zinc blende indium phosphide in F-43m, point defect H_{P}, charge state +2, H relaxed off-center by DFT (r2SCAN) -> H off-site displacement Δr 0.92 Å
beta-silicon nitride, point defect H_{N}, 2c position of the N sublattice (on the triad axis), uncharged defect, H displaced from the site on relaxation by DFT (r2SCAN) -> H off-site displacement Δr 0.69 Å